## monoclinic HfZrTi$_{2}$Ge$_{2}$Si$_{6}$ [C2]
MS2 results
remark: doubtful: it includes the strain energy of another functional's geometry
ΔE$_{mix}$ vs. C2 HfTiGeSi$_{3}$ and C2 ZrTiGeSi$_{3}$: 0.172 meV atom⁻¹